{"formula": "CuAu-ordered Ga₂PAs", "sg": "P-4m2", "case": "-3% biaxial strain in the (001) plane", "xc": "PBEsol", "strain energy Es [meV atom⁻¹]": 16.79, "mean biaxial stress (tension positive) [GPa]": -4.261}
{"formula": "ScInN₂", "sg": "Pmm2", "case": "-0.75% biaxial strain in the (001) plane", "xc": "MACE-MPA-0 (machine-learned potential)", "strain energy Es [meV atom⁻¹]": 1.637, "mean biaxial stress (tension positive) [GPa]": -2.903}
{"formula": "Mg2ZnCdO4", "sg": "P-4m2", "case": "+1% uniaxial strain along [110]", "xc": "PBEsol", "strain energy Es [meV atom⁻¹]": 0.195, "uniaxial normal stress (compression negative) [GPa]": 0.536}
{"formula": "KLiTe", "sg": "P4/nmm", "case": "+3% biaxial strain in the (001) plane", "xc": "r2SCAN+D3(BJ)", "strain energy Es [meV atom⁻¹]": 6.249, "mean biaxial stress (tension positive) [GPa]": 1.115}
{"formula": "TiTa", "sg": "Cmmm", "case": "+1% biaxial strain in the (010) plane", "xc": "LDA", "remark": "doubtful: it includes the strain energy of another functional's geometry", "strain energy Es [meV atom⁻¹]": 11.40}
{"formula": "In₄GaAs₂Sb₃", "sg": "Cm", "case": "-0.75% biaxial strain in the (100) plane", "xc": "PET-OMAD-S (machine-learned potential)", "strain energy Es [meV atom⁻¹]": 0.880, "mean biaxial stress (tension positive) [GPa]": -0.626}
{"formula": "TiPtSi", "sg": "F-43m", "case": "-2.4% biaxial strain in the (001) plane, other dimensions held", "xc": "PW91", "strain energy Es [meV atom⁻¹]": 24.83, "mean biaxial stress (tension positive) [GPa]": -9.687}
{"formula": "scandium aluminate (ScAlO₃)", "sg": "R32", "case": "+2% uniaxial strain along [0001], other dimensions held", "xc": "PBEsol", "strain energy Es [meV atom⁻¹]": 3.629, "uniaxial normal stress (compression negative) [GPa]": 6.236}
{"formula": "rhombohedral BaTiO3", "sg": "R3m", "case": "-1% uniaxial strain along [0001]", "xc": "PET-MAD-S 1.6 (machine-learned potential)", "strain energy Es [meV atom⁻¹]": 0.934, "uniaxial normal stress (compression negative) [GPa]": -2.342}
{"formula": "CaTiMoO₆", "sg": "P312", "case": "+1% uniaxial strain along [0001]", "xc": "PBE", "strain energy Es [meV atom⁻¹]": 0.347, "uniaxial normal stress (compression negative) [GPa]": 0.854}
{"formula": "NaAgSe", "sg": "P4/nmm", "case": "+1.5% biaxial strain in the (001) plane, other dimensions held", "xc": "MACE-MPA-0 (machine-learned potential)", "strain energy Es [meV atom⁻¹]": 2.144, "mean biaxial stress (tension positive) [GPa]": 0.986}
{"formula": "Y₂GaSn₂As", "sg": "Amm2", "case": "-1.6% uniaxial strain along [100]", "xc": "PBE", "remark": "doubtful", "strain energy Es [meV atom⁻¹]": 1.853}